First-principles data

Compound, System, Functional, Remark, Result
amorphous Ta2O5 surface with an OH density of 4.7 nm⁻², "reaction O-H* + O-Zr(NMe2)3* → (O)2Zr(NMe2)2* + HNMe2 (later ligand exchange; following O-H* + Zr(NMe2)4 → O-Zr(NMe2)3* + HNMe2; the grafted Zr is bonded to two O and one OH of the surface), A = 1.27 nm² per surface cell", rev-vdW-DF2//r²SCAN+rVV10, not checked against measurements; one patch of a glass that a learned potential made; the proton has already passed before the step; the starting fragment isn't quite the equation's, "reaction energy including product desorption 0.97 eV; E_rxn, adsorbed final state, no desorption 0.35 eV; energy of desorption of the gaseous product 0.61 eV"
Si3H8* → SiH3SiH2SiH2* + H* on the Ni-terminated δ-Ni2Si(100) surface (b < a < c setting) with 5.7 Cl/nm² preadsorbed, in-plane cell area 1.05 nm², rev-vdW-DF2, not checked against measurements; an adsorbed state may be short-lived; it may split as it lands; an adsorbate has partly split, "reaction energy relative to isolated adsorbed species, without coadsorbate interactions -0.54 eV"
elementary step CCHCHC* → CHCHC* + C* on an Si-terminated hexagonal MoSi2(10-11) slab, -, optB88-vdW//rev-vdW-DF2, not checked against measurements, "reaction energy relative to isolated adsorbed species, without coadsorbate interactions -0.12 eV"
otherwise uncovered (10-10) surface of InN, "reaction OH* + H* → O* + H2(g) (elimination from an adsorbed fragment; the group's H leaves with the other site's H) at two bonded surface atoms (In-OH and N-H), A = 1.61 nm² per surface cell", rev-vdW-DF2//r²SCAN+rVV10, not checked against measurements; the surface rearranged as it relaxed, "overall reaction energy to separated products, best site found 4.04 eV"
F-terminated bixbyite In2O3(111) (3.4 F nm⁻²), "ligand transfer F* + AlCl(CH3)2 → Cl* + AlF(CH3)2, which hands Cl to a top In atom (originally bonded to 3 O and 3 F), surface area of 1.78 nm² per cell", r²SCAN+rVV10, not checked against measurements, "net reaction energy including product desorption, relative to the separated reactants -0.60 eV; energy of the adsorbed product state with respect to the separated reactants -2.88 eV; ΔE_des of the gaseous product 2.28 eV"
"TiSi2(131) surface step SiH3(ad) → SiH2(ad) + H(ad) (Strukturbericht C54, Si/Ti-terminated, cell edges a < b < c)", -, r²SCAN+rVV10//rev-vdW-DF2, not checked against measurements, "reaction energy relative to isolated adsorbed species, without coadsorbate interactions -0.07 eV"
Al(CH2CHCH2)(CH3)2(a) → Al(CH3)2(a) + CH2CHCH2(a) at the Al-terminated NiAl(100) surface, -, RPBE//rev-vdW-DF2, this method puts whole depositions too far uphill, "reaction energy relative to isolated adsorbed species, without coadsorbate interactions -0.76 eV"
"Si0.5Ge0.5(100)-(2×1), with one F on each dimer atom", "etch step (*Ge)(*Si)(*SiF)GeF + F(g) → (*Ge)(*Si)GeF2 + *SiF• (F• breaking the Ge-Si dimer bond, from the Ge side), at a site where one Ge atom starts bonded to F at 1.74, Si at 2.40, Si at 2.47, Ge at 2.44 Å, 1.22 nm² cell", RPBE//r²SCAN+rVV10, not checked against measurements; one random arrangement of the alloy, reaction energy referenced to the separated reactants -2.85 eV
reaction Ru(C2H5)Cp(CO)2* + H* → RuCp(CO)2* + C2H6* on Ru(10-11), -, rev-vdW-DF2, this method puts whole depositions too far uphill, "reaction energy relative to isolated adsorbed species, without coadsorbate interactions -0.74 eV"
adsorbed Si3H8 reacting with adsorbed Br to give adsorbed SiH3SiH2SiH2 plus adsorbed HBr on the Si-terminated (10-12) surface of TaSi2 precovered with 7.9 Br per nm², in-plane cell area 1.53 nm², r²SCAN+rVV10//rev-vdW-DF2, "not checked against measurements; the surface itself rearranges; an adsorbed state may be short-lived; it may split as it lands; the layer rearranges into a higher form than its reference, and a lower one may exist; the layer has a lower arrangement that the search missed; may include a further rebuilding of the surface", "reaction energy relative to isolated adsorbed species, without coadsorbate interactions 0.00 eV"
CuCl (110), "ligand transfer Cl* + Al(CH3)3 → CH3* + AlCl(CH3)2, which hands CH3 to a top Cu atom (originally bonded to 3 Cl), surface area of 1.60 nm² per cell", ωB97M-V//r²SCAN+rVV10, "not checked against measurements; the product has a lower form; the whole slab distorted, so it may not be the real surface", "net reaction energy including product desorption, relative to the separated reactants 1.03 eV"
H2O2(a) → OOH(a) + H(a) on the Pt(111) facet, -, optB88-vdW//rev-vdW-DF2, not checked against measurements, "reaction energy relative to isolated adsorbed species, without coadsorbate interactions 0.22 eV"